Calculated properties

We ran r2SCAN shifted to the HSE06 gap on elpasolite-type K2NaGaF6 (Fm-3m) and found that its onset of direct absorption at 10 per μm is 9.45 eV, its direct absorption at 589 nm is 0.00 per μm and its efficiency of an ideal solar cell 0.5 μm thick by direct absorption is 0.0 %.

We ran r2SCAN shifted to the HSE06 gap on MgS2 (Pa-3, cubic) and found that its onset of direct absorption at 10 per μm is 4.18 eV, its direct absorption at 589 nm is 0.00 per μm and its efficiency of an ideal solar cell 0.5 μm thick by direct absorption is 0.0 %.

We ran r2SCAN shifted to the HSE06 gap on BaSrInSbO6 (F-43m, cubic) and found that its onset of direct absorption at 10 per μm is 5.39 eV, its direct absorption at 589 nm is 0.00 per μm and its efficiency of an ideal solar cell 0.5 μm thick by direct absorption is 0.9 %.

When PbMg6O8 (Fm-3m, cubic) is calculated with r2SCAN shifted to the HSE06 gap, the onset of direct absorption at 10 per μm is 5.03 eV, the direct absorption at 589 nm is 0.00 per μm and the efficiency of an ideal solar cell 0.5 μm thick by direct absorption is 0.0 %.

When Co3O4 (Fd-3m) is calculated with r2SCAN+U shifted to the HSE06 gap, the onset of direct absorption at 10 per μm is 3.56 eV, the direct absorption at 589 nm is 0.00 per μm and the efficiency of an ideal solar cell 0.5 μm thick by direct absorption is 1.4 %.

We ran r2SCAN+rVV10 shifted to the HSE06 gap on elpasolite CLLC and found that its onset of direct absorption at 10 per μm is 6.52 eV, its direct absorption at 589 nm is 0.00 per μm and its efficiency of an ideal solar cell 0.5 μm thick by direct absorption is 0.0 %.

When Cs2ZnOs(CN)6 (Fm-3m, cubic) is calculated with r2SCAN shifted to the HSE06 gap, the onset of direct absorption at 10 per μm is 5.74 eV, the direct absorption at 589 nm is 0.00 per μm and the efficiency of an ideal solar cell 0.5 μm thick by direct absorption is 0.0 %.

We ran r2SCAN shifted to the HSE06 gap on Ba2ScNpO6 (Fm-3m, cubic) and found that its onset of direct absorption at 10 per μm is 3.55 eV, its direct absorption at 589 nm is 0.00 per μm and its efficiency of an ideal solar cell 0.5 μm thick by direct absorption is 1.4 %.

When Rb3TeO4F (P-43m, cubic) is calculated with r2SCAN shifted to the HSE06 gap, the onset of direct absorption at 10 per μm is 5.92 eV, the direct absorption at 589 nm is 0.00 per μm and the efficiency of an ideal solar cell 0.5 μm thick by direct absorption is 0.0 %.

We ran r2SCAN shifted to the HSE06 gap with spin–orbit coupling on CsPaO3 (Pm-3m, cubic) and found that its onset of direct absorption at 10 per μm is 5.23 eV, its direct absorption at 589 nm is 0.00 per μm and its efficiency of an ideal solar cell 0.5 μm thick by direct absorption is 0.0 %.

When elpasolite Cs2NaCeCl6 is calculated with r2SCAN+U shifted to the HSE06 gap, the onset of direct absorption at 10 per μm is 8.00 eV, the direct absorption at 589 nm is 0.00 per μm and the efficiency of an ideal solar cell 0.5 μm thick by direct absorption is 0.0 %.

We ran r2SCAN+U shifted to the HSE06 gap on Ba2MnHfO6 (Fm-3m, cubic) and found that its onset of direct absorption at 10 per μm is 3.76 eV, its direct absorption at 589 nm is 0.00 per μm and its efficiency of an ideal solar cell 0.5 μm thick by direct absorption is 0.6 %.